First-principles data

crystal  space group  case  theory  result
tetragonal SrMoO4  -  vanadium atom occupying a Sr lattice site, on 1 of 8 sublattice sites  BEEF-vdW  net spin magnetisation per cell 3.001 μ_B; largest local magnetic moment (spin contribution) 2.570 μ_B
Co4Pt5Ni4  #87  -  DFT (r2SCAN)  D(E) averaged from about 0.4 eV below to about 0.4 eV above E_F 0.850 states/eV per atom; degree of spin polarisation around E_F -62.67 %; largest local magnetic moment (spin contribution) 2.081 μ_B